Simulation summary

Calculations on NiTeO4 (P2_1/c, #14) with r2SCAN+U (remark: with a line 93% as strong at 464 cm⁻¹) yield a ν (strongest IR line) of 645 cm⁻¹.
Calculations on ZnLa2BaO5 (I4/mcm, #140) with r2SCAN with independent particles and HSE06's gap, where absorption reaches 1 per μm (remark: by direct transitions alone, 0.70 eV above the indirect gap) yield a photon energy at which the absorption coefficient reaches 1 μm⁻¹ of 5.36 eV.